crystal & system & theory & remark & ¹⁷O quadrupole coupling constant (C_Q) [MHz] \\
\hline
amorphous InGaZnO4 & O atom (bonded to 1 In, 1 Ga and 1 Zn; 3.93 Å from the defect) at an O vacancy (charge +2; the missing O was bonded to 1 In and 2 Ga; nearest metals In at 2.1 Å, Ga at 2.6 Å, Ga at 2.7 Å, Ga at 2.8 Å and Zn at 3.0 Å) & LAK on r2SCAN geometries & such values missed their lab check; a learned potential made the glass; includes a lasting rearrangement of the glass; the sign means little, as η is near 1 & -4.01 \\